{"compound": "monoclinic AlNbO4 (110)", "system": "3.6 Å slab", "method": "PBEsol", "surface energy [J/m2]": 0.78}
{"compound": "Cu8Se (100)", "space_group": "I4/mmm", "system": "15.6 Å slab", "method": "HSE06", "remark": "doubtful: it includes the strain energy of another functional's geometry", "surface energy [J/m2]": 1.01}
{"compound": "Ga3N2P", "space_group": "P31m", "system": "(10-10) surface, 15.3 Å film", "method": "PBEsol", "surface energy [J/m2]": 0.55}
{"compound": "AgCu4Zn5", "space_group": "P4/mmm", "system": "(110) surface, 4.0 Å film", "method": "SG4", "remark": "doubtful: it includes the strain energy of another functional's geometry", "surface energy [J/m2]": 1.35}
{"compound": "AgS2 (001)", "space_group": "Pa-3", "system": "9.2 Å slab", "method": "vdW-DF-cx", "surface energy [J/m2]": 0.53}
{"compound": "AuAsTe (100)", "space_group": "C2/m", "system": "5.9 Å slab", "method": "LDA", "remark": "doubtful: it includes the strain energy of another functional's geometry", "surface energy [J/m2]": 0.50}
{"compound": "SrMg2As2 (10-11)", "space_group": "P-3m1", "system": "6.8 Å slab", "method": "r2SCAN", "surface energy [J/m2]": 0.56}
{"compound": "B2 VRu (110)", "system": "12.6 Å slab", "method": "HSE06", "remark": "doubtful: it includes the strain energy of another functional's geometry", "surface energy [J/m2]": 2.39}
{"compound": "Hg3STe2", "space_group": "Cmc21", "system": "(010) surface, 7.7 Å film", "method": "LDA", "remark": "doubtful: it includes the strain energy of another functional's geometry", "surface energy [J/m2]": 0.22}
{"compound": "Sn4SbAs2", "space_group": "I-42m", "system": "(101) surface, 15.7 Å film", "method": "PET-OMat-S (machine-learned potential)", "surface energy [J/m2]": 0.36}
{"compound": "TiRhCu (110)", "space_group": "I4mm", "system": "4.4 Å slab", "method": "PET-OMat-S (machine-learned potential)", "surface energy [J/m2]": 1.65}
{"compound": "Ba2IrPdIn4 (010)", "space_group": "Amm2", "system": "9.0 Å slab", "method": "LDA", "remark": "doubtful: it includes the strain energy of another functional's geometry", "surface energy [J/m2]": 1.04}
{"compound": "Ni3P (001)", "space_group": "Cmcm", "system": "16.4 Å slab", "method": "PET-OMat-S (machine-learned potential)", "surface energy [J/m2]": 1.94}
{"compound": "TiNbSi4", "space_group": "C2/m", "system": "(001) surface, 7.2 Å film", "method": "r2SCAN", "surface energy [J/m2]": 1.65}
{"compound": "La2Pd2Sn (101)", "space_group": "P4/mbm", "system": "12.2 Å slab", "method": "PET-MAD-S 1.6 (machine-learned potential)", "surface energy [J/m2]": 1.13}
{"compound": "BaAg4Sb2 (100)", "space_group": "P42/mnm", "system": "4.2 Å slab", "method": "vdW-DF3-opt2", "remark": "doubtful: it includes the strain energy of another functional's geometry", "surface energy [J/m2]": 0.77}
{"compound": "YVGe (100)", "space_group": "P4/nmm", "system": "5.8 Å slab", "method": "PBEsol", "surface energy [J/m2]": 1.79}
{"compound": "Fe2Co3Pt4 (001)", "space_group": "C2/m", "system": "22.5 Å slab", "method": "r2SCAN", "surface energy [J/m2]": 2.25}
{"compound": "La2PtGa (010)", "space_group": "P21/m", "system": "13.0 Å slab", "method": "r2SCAN+SOC", "remark": "doubtful: it includes the strain energy of another functional's geometry", "surface energy [J/m2]": 0.97}
{"compound": "Co3Pt4Cu (110)", "space_group": "P4/mmm", "system": "3.8 Å slab", "method": "HISS", "remark": "doubtful: it includes the strain energy of another functional's geometry", "surface energy [J/m2]": 1.95}
{"compound": "La3Co", "space_group": "Pnma", "system": "(001) surface, 9.7 Å film", "method": "r2SCAN+rVV10", "surface energy [J/m2]": 1.09}
{"compound": "MgHg2Te3 (010)", "space_group": "Cc", "system": "20.6 Å slab", "method": "PBEsol+D3(BJ)", "remark": "doubtful: it includes the strain energy of another functional's geometry", "surface energy [J/m2]": 0.51}
{"compound": "BaAg2Al", "space_group": "P63/mmc", "system": "(10-10) surface, 11.9 Å film", "method": "r2SCAN", "surface energy [J/m2]": 0.90}
{"compound": "ZrInAl2 (100)", "space_group": "I-4m2", "system": "4.0 Å slab", "method": "HSE06", "remark": "doubtful: it includes the strain energy of another functional's geometry", "surface energy [J/m2]": 1.55}